Simulation summary

compound & space group & case & method & net spin on the atom (in its Voronoi cell) [electrons] \\
\hline
baddeleyite-type HfO₂ & - & vacancy-W pair (V_O–W_Hf), charge +1, spin 1/2, on the O site with 4 Hf at a mean 2.20 Å, about C1 symmetry, nucleus: Hf with 7 O at 2.04 to 2.23 Å, 3.38 Å from the atom with the most spin & PBEsol on HSE06 geometries & 0.011 \\
4H-SiC & P63mc & Mg on Si's site next to interstitial C, 4H polytype, charge +1, spin 1/2, on the quasi-cubic site of Si, about Cs symmetry, nucleus: C with 3 C at 1.52 to 1.66 Å and 1 Mg at 1.91 Å, part of the defect and with the most spin & r²SCAN on HSE06 geometries & 0.531 \\